DFT results

Q: What does r²SCAN with independent particles and HSE06's gap give for LiTiRhSn [F-43m]?
A: The maximum theoretical power conversion efficiency (PCE) of a solar absorber layer 30 nm thick is 14.1 %.

Task: estimate the r²SCAN+rVV10 with independent particles and HSE06's gap result for AuCl$_3$K [I4/m, no. 87] (remark: on HSE06's gap).
Answer: maximum theoretical power conversion efficiency (PCE) of a solar absorber layer 30 nm thick 16.2 % and α at λ = 589 nm 30.81 per μm